DFT results

r2SCAN run on ordered SrScAgTe0.5Se2.5 in Cm finished: ΔHf = -1.55 eV/atom